DFT results

When the (112̄0) surface of rhombohedral HfSnGe₂ (space group R3m) (17.4 Å thin film) is calculated with DFT-r2SCAN (remark: doubtful: the cells may differ in a second way, such as a distortion that only some of them made, so their differences needn't come from the stated change), the average DOS within approximately ±0.2 eV of the Fermi level is 0.410 states/eV per atom.
We ran DFT-PBE on the (010) surface of FeB-type NiY (space group Pnma) (4.1 Å thin film) (remark: doubtful) and found that its average DOS within approximately ±0.2 eV of the Fermi level is 0.468 states/eV per atom.
We ran DFT-PBEsol on a (10-10) film of FeSe (about 10 Å thick, with Te for the outermost Se) and found that its average DOS within approximately ±0.2 eV of the Fermi level is 1.147 states/eV per atom, its spin polarisation in the vicinity of the Fermi level is -41.79 % and its largest atomic spin magnetic moment is 1.928 μB.
When the (100) surface of orthorhombic AuCoSi₂ (space group Pmn2₁) (3.5 Å thin film) is calculated with DFT-PBEsol, the average DOS within approximately ±0.2 eV of the Fermi level is 0.418 states/eV per atom.
We ran DFT-PBE on the (110) surface of B2 CoAl (space group Pm-3m) (3.9 Å film) and found that its average DOS within approximately ±0.2 eV of the Fermi level is 1.444 states/eV per atom.
When the (0001) surface of hexagonal close-packed Ge (7.5 Å thin film) is calculated with PW91 (remark: doubtful), the average DOS within approximately ±0.2 eV of the Fermi level is 0.639 states/eV per atom.
We ran DFT-PBEsol on a (111)-cut slab of SnNb₃ (thickness t ≈ 7 Å) and found that its average DOS within approximately ±0.2 eV of the Fermi level is 1.301 states/eV per atom.
When the (101̄0) surface of trigonal Sn₂AuPd (space group P3̄m1) (7.3 Å thin film) is calculated with DFT-PBE, the average DOS within approximately ±0.2 eV of the Fermi level is 0.468 states/eV per atom.
When a (0001) film of Ti3Pb (about 10 Å thick, with Sn for the outermost Pb) is calculated with DFT (LDA), the average DOS within approximately ±0.2 eV of the Fermi level is 1.516 states/eV per atom, the spin polarisation in the vicinity of the Fermi level is -2.41 % and the largest atomic spin magnetic moment is 0.216 μB.
When the (100) surface of FeB-type HfSi (13.6 Å thin film) is calculated with DFT (LDA) (remark: doubtful: the k-mesh, or the interpolation on it, may be too coarse), the average DOS within approximately ±0.2 eV of the Fermi level is 0.443 states/eV per atom.
We ran DFT-PBE on the (100) surface of IrO2 (space group P42/mnm) (9.1 Å film) and found that its average DOS within approximately ±0.2 eV of the Fermi level is 0.782 states/eV per atom.
When L10 MnGa (space group P4/mmm) is calculated with revPBE, the average DOS within approximately ±0.2 eV of the Fermi level is 0.469 states/eV per atom, the mean Fermi velocity ⟨vF⟩ is 5.251 10⁵ m/s, the spin polarisation in the vicinity of the Fermi level is -27.99 % and the largest atomic spin magnetic moment is 2.563 μB.
When the (112̄0) surface of trigonal Al₃NiCoAg (space group P3m1) (4.2 Å thin film) is calculated with DFT-r2SCAN, the average DOS within approximately ±0.2 eV of the Fermi level is 0.794 states/eV per atom.
We ran DFT-PBEsol on the (112̄0) surface of hexagonal AlCrNbC (space group P6̄m2) (6.0 Å thin film) and found that its average DOS within approximately ±0.2 eV of the Fermi level is 0.667 states/eV per atom, its spin polarisation in the vicinity of the Fermi level is 11.50 % and its largest atomic spin magnetic moment is 1.638 μB.
We ran DFT-PBE on the (010) surface of monoclinic BaSb₂ (space group C2/m) (12.9 Å thin film) and found that its average DOS within approximately ±0.2 eV of the Fermi level is 0.519 states/eV per atom.
When the (0001) surface of hexagonal AuMg₃ (space group P6₃/mmc) (4.3 Å thin film) is calculated with LDA+SOC, the average DOS within approximately ±0.2 eV of the Fermi level is 0.379 states/eV per atom.